First-principles data

Mg₂PtCu (Fm3̄m, #225); DFT (r2SCAN); atomic volume 15 Å^3/atom
CaLuSe₂ (R3̄m, #166); hybrid DFT (HSE06); computed band gap 0.0 eV
SrCaS₂ (R3̄m, #166); r2SCAN+SOC; hole conductivity effective mass (directional harmonic mean) 0.563 m0
AuScO2 (R-3m); DFT (PBEsol); atomic volume 14 Å^3/atom